Simulation summary

PBE0-D3(BJ)//ωB97X-D3(BJ) predicts that gaseous V(NMe2)3 (name: tris(dimethylamido)vanadium) (remark: not checked against measurements) has an ionisation energy (vertical) of 6.47 eV, an adiabatic ionization potential of 5.89 eV, an electron affinity (adiabatic) of 0.57 eV and an anion vertical electron detachment energy (VEDE) of 1.19 eV.
ωB97M-V//ωB97X-D3(BJ) gives gaseous SiMe2(OMe)2 (name: dimethoxydimethylsilane) (remark: not checked against measurements) an ionisation energy (vertical) of 10.06 eV and an adiabatic ionization potential of 9.27 eV.